Simulation summary

At the r²SCAN level, LaPd$_{2}$Al$_{2}$(103) (space group P4/nmm, tetragonal) shows a surface energy σ of 1.22 J/m^2.
At the r²SCAN level, Mg$_{3}$Rh$_{3}$Ga(310) (space group Cmmm, orthorhombic) shows a surface energy σ of 1.49 J/m^2.